{"compound": "HfMg₁₄Sn", "space_group": "Amm2, #38", "method": "r2SCAN meta-GGA", "density of states at the Fermi level with spin-orbit coupling [per eV per atom]": 0.43}
{"compound": "AuGa₂La₂", "space_group": "C2/m, #12", "method": "r2SCAN meta-GGA", "density of states at the Fermi level with spin-orbit coupling [per eV per atom]": 0.68}
{"compound": "AuIn₃La₂", "space_group": "Pmm2, #25", "method": "r2SCAN meta-GGA", "saturation magnetization [T]": 0.029, "P(E_F) [%]": -6}
{"compound": "MgP₃Pt₇Sr₂", "space_group": "I4̄m2, #119", "method": "r2SCAN meta-GGA", "shortest Pt–P bond length [Å]": 2.35, "shortest Mg–Pt bond length [Å]": 2.82, "nearest-neighbour spacing d(Pt–Pt) [Å]": 2.82, "shortest Sr–P bond length [Å]": 3.08}